Computed values

fct FePt | DFT-PBEsol | majority-spin plasma energy 5.4 eV | N(EF) for majority spin 0.20 per eV per atom | λ (majority spin) 0.13 | majority-spin transport electron-phonon coupling constant 0.12 | ωp for minority-spin electrons 3.9 eV | minority-spin DOS at EF 0.42 per eV per atom